* wurtzite gallium(III) nitride (No. 186), Ga-site Cu, charge +1, spin 3/2, about C3v symmetry, nucleus: Ga with 4 N at 1.93 to 1.98 Å, 3.2 Å from the atom with the most spin, mean of 3 alike: PBEsol on HSE06 geometries (remark: the isotropic part lacks core polarization) isotropic hyperfine parameter a(⁶⁹Ga) -14.0 MHz, axial hyperfine coupling constant b of ⁶⁹Ga (with A∥ = a + 2b) 1.35 MHz